Computed values

Task: estimate the r²SCAN result for Ba4CdIn (P4/mmm).
Answer: bare Drude plasma energy 2.64 eV, unscreened plasma energy (minimum over polarisation directions) 1.29 eV, lowest plasmon energy 7.83 eV, plasmonic figure of merit −ε′/ε″ at 633 nm 0.62, fraction of incident sunlight absorbed by an opaque specimen 44 % and VLT (10 nm film) 50 %

Q: What does r²SCAN give for Y4AsP2S (P2/m)?
A: The Im ε_inter at ħω = 3 eV is 8.2 and the Im ε_inter at ħω = 5 eV is 8.4.

Q: What does r²SCAN give for TlBi2GaO6 (R3)?
A: The first-neighbor distance r(Ga–O) is 1.96 Å, the first-neighbor distance r(Tl–O) is 2.17 Å and the first-neighbor distance r(Bi–O) is 2.24 Å.

Task: estimate the r²SCAN+rVV10 result for BiXeF7 (P21/c).
Answer: 2p orbital population per F atom (occupied states) 5.5 and DOS-weighted average of E − E_VBM over occupied F 2p states -2.07 eV

Task: estimate the r²SCAN+rVV10 result for C2H7AsO2 (C2/c).
Answer: heat of formation -0.48 eV/atom

Q: What does r²SCAN give for Li2Pt (P6/mmm)?
A: The real part of the dielectric constant at a wavelength of 633 nm is 5.1 and the optical dielectric constant (imaginary part, 633 nm) is 8.6.

Q: What does r²SCAN give for RhPdZn2 (P4/mmm)?
A: The Im ε_inter at ħω = 3 eV is 10 and the Im ε_inter at ħω = 5 eV is 5.3.

Task: estimate the r²SCAN+U result for SrMoF6 (P-1).
Answer: energy above the ground-state hull 0.0 meV atom⁻¹ and volumetric mass density 4.71 g/cm³

Q: What does r²SCAN+rVV10 give for TlPbDyCl6 (P-31c)?
A: The mean atomic volume is 32.3 Å³/atom.

Task: estimate the r²SCAN+rVV10 result for C13H21ClO4 (P-1).
Answer: C24 -1.5 GPa, C25 0.4 GPa, C26 -3.5 GPa, C34 -0.2 GPa, C35 0.8 GPa and C36 -1.3 GPa

Task: estimate the r²SCAN result for MgAu2O4 (I41/a).
Answer: electron DOS effective mass 4.1 m_0, Nc at 300 K 2.1e+20 cm⁻³, energy separation to the next conduction band 0.43 eV, hole effective mass mp* 0.90 m_0, m*_DOS,h 4.8 m_0 and Nv at 300 K 2.6e+20 cm⁻³

Task: estimate the r²SCAN result for Ni2PdAs (Cmcm).
Answer: mean atomic volume 12.9 Å³/atom

Task: estimate the r²SCAN result for Y2IrIn8 (P4/mmm).
Answer: bare Drude plasma energy 4.85 eV, unscreened plasma energy (minimum over polarisation directions) 3.53 eV, lowest plasmon energy 12.33 eV, plasmonic figure of merit −ε′/ε″ at 633 nm 0.15, fraction of incident sunlight absorbed by an opaque specimen 35 % and VLT (10 nm film) 17 %

Q: What does r²SCAN give for Zr3NbRu2 (P4/mmm)?
A: The ⟨q_Bader⟩(Zr) is 1.29 e, the ⟨q_Bader⟩(Nb) is -0.67 e and the ⟨q_Bader⟩(Ru) is -1.60 e.

Task: estimate the r²SCAN result for YbAs2O6 (P-31m).
Answer: average volume of ytterbium atoms by Bader partitioning 14.5 Å³, average volume of arsenic atoms by Bader partitioning 6.2 Å³ and average volume of oxygen atoms by Bader partitioning 13.0 Å³

Task: estimate the r²SCAN result for NiCu5Au6 (Immm).
Answer: average imaginary part of the interband relative permittivity (800–2500 nm) 24

Task: estimate the r²SCAN result for Y3InN2 (P63/mmc).
Answer: mean atomic volume 18.9 Å³/atom

Task: estimate the r²SCAN+U result for MnSb2O6Te (C2/c).
Answer: Curie-Weiss temperature θCW -14 K

Q: What does r²SCAN give for Ca3LaSi8 (P-4m2)?
A: The Im ε_inter at ħω = 0.5 eV is 47, the Im ε_inter at ħω = 0.75 eV is 45, the Im ε_inter at ħω = 1 eV is 36, the Im ε_inter at ħω = 1.25 eV is 25, the Im ε_inter at ħω = 1.5 eV is 21 and the Im ε_inter at ħω = 2 eV is 14.

Q: What does r²SCAN shifted to the HSE06 gap give for Nb2CoIrGe2 (Pm)?
A: The n (E ∥ b, λ = 589 nm) is 5.43, the refractive index (589 nm, 30° from c) is 5.46 and the n (λ = 589 nm, E at 40° to a) is 5.51.

Task: estimate the r²SCAN+rVV10 result for Cs2CoS2 (Ibam).
Answer: net magnetic moment μ 0.00 Bohr magnetons per atom

Task: estimate the r²SCAN result for CoAuS2 (R-3m).
Answer: bulk modulus B 117 GPa

Task: estimate the r²SCAN result for TiPt5Zn2 (I4/mmm).
Answer: real part of the dielectric constant at a wavelength of 633 nm 1.2 and optical dielectric constant (imaginary part, 633 nm) 42

Q: What does r²SCAN give for SrZn2 (P63/mmc)?
A: The CIE 1976 lightness is 85, the a* is -1, the b* (CIELAB color) is 5 and the chroma C* is 5.